Heusler Cu2HfAl (Fm-3m) by DFT (r2SCAN) -> unscreened free-carrier plasma energy ħω_p 5.82 eV, energy of the lowest-lying plasmon 16.36 eV, interband threshold energy Eib 0.48 eV, LSPR quality factor −ε′/ε″ (λ = 633 nm) 0.07, percentage of solar radiation absorbed by an opaque slab 47 %, luminous transmittance T_lum for a 10 nm thin film 32 %
beta-TiAl₂O₅ by DFT (r2SCAN) -> pressure coefficient of the band gap dE_g/dP 0.6 meV/GPa, calculated derivative of the band gap with respect to ln V -0.12 eV, calculated direct band gap deformation potential ∂Eg,dir/∂ln V -0.67 eV, bulk modulus B 200 GPa